Computed values

r2SCAN+rVV10 gives Au (111)/Al2SiO5 (101) an equilibrium interfacial distance d0 of 2.18 angstrom.
r2SCAN+rVV10 predicts that Au (111)/TeO2 (100) has an equilibrium interfacial distance d0 of 2.88 angstrom.
r2SCAN+rVV10 gives Bi(0001) on TiO2-ended BaTiO3(001) (cubic perovskite structure) an equilibrium interfacial distance d0 of 2.62 angstrom.
r2SCAN+rVV10 predicts that Sb (0001)/MgF2 (110) has an equilibrium interfacial distance d0 of 2.53 angstrom.
r2SCAN+rVV10 gives Pt (111)/BeAl2O4 (100) an equilibrium interfacial distance d0 of 2.09 angstrom.
r2SCAN+rVV10 gives Sb(0001) on Y2SiO5(001) (X2 oxyorthosilicate structure) an equilibrium interfacial distance d0 of 2.37 angstrom.
r2SCAN+rVV10 predicts that La (001)/YOF (0001) has an equilibrium interfacial distance d0 of 2.39 angstrom.
r2SCAN+rVV10 predicts that NiAl (110)/CaF2 (111) has an equilibrium interfacial distance d0 of 2.26 angstrom.
r2SCAN+rVV10 predicts that Os (0001)/LiGaO2 (100) has an equilibrium interfacial distance d0 of 2.05 angstrom.
r2SCAN+rVV10 predicts that Ni(111) on TiO2-ended SrTiO3(001) (cubic perovskite structure) has an equilibrium interfacial distance d0 of 2.07 angstrom.
r2SCAN+rVV10 gives Mo (110)/Nb2O5 (111) an equilibrium interfacial distance d0 of 1.34 angstrom.
r2SCAN+rVV10 gives Ag(111) on NbN(110) (rock salt structure) an equilibrium interfacial distance d0 of 2.38 angstrom.
r2SCAN+rVV10 gives Au (111)/LiTaO3 (11−20) an equilibrium interfacial distance d0 of 2.24 angstrom.
r2SCAN+rVV10 gives Zn (0001)/Y2SiO5 (001) an equilibrium interfacial distance d0 of 2.40 angstrom.
r2SCAN+rVV10 gives Rh (001)/CaO (001) an equilibrium interfacial distance d0 of 2.46 angstrom.
r2SCAN+rVV10 predicts that Pt3Sn (111)/AlPO4 (10−12) has an equilibrium interfacial distance d0 of 2.26 angstrom.
r2SCAN+rVV10 gives Ru (0001)/Li2CO3 (001) an equilibrium interfacial distance d0 of 2.55 angstrom.
r2SCAN+rVV10 predicts that Na(110) on Sr-ended SrHfO3(010) (orthorhombic perovskite structure) has an equilibrium interfacial distance d0 of 2.70 angstrom.
r2SCAN+rVV10 predicts that Pt(111) on Y2SiO5(−111) (X2 oxyorthosilicate structure) has an equilibrium interfacial distance d0 of 2.10 angstrom.
r2SCAN+rVV10 gives Ir(111) on SiO2(100) (rutile structure) an equilibrium interfacial distance d0 of 3.11 angstrom.
r2SCAN+rVV10 gives Tl (0001)/SnO (001) an equilibrium interfacial distance d0 of 3.23 angstrom.
r2SCAN+rVV10 predicts that CuZn (110)/AlF3 (10−10) has an equilibrium interfacial distance d0 of 2.57 angstrom.
r2SCAN+rVV10 predicts that Ag (111)/Cu2O (111) has an equilibrium interfacial distance d0 of 1.94 angstrom.
r2SCAN+rVV10 predicts that Pt (001)/BaWO4 (001) has an equilibrium interfacial distance d0 of 2.28 angstrom.
r2SCAN+rVV10 predicts that Pd(001) on Nb2O5(111) (B-type pentoxide structure) has an equilibrium interfacial distance d0 of 1.69 angstrom.
r2SCAN+rVV10 gives Au(111) on YF3(010) (β-YF3 structure) an equilibrium interfacial distance d0 of 2.77 angstrom.